Simulation summary

- hafnium disulphide in #166, small hole polaron: r2SCAN+rVV10 (remark: no self-trapped carrier was found) stabilisation energy of the self-trapped state 0.00 eV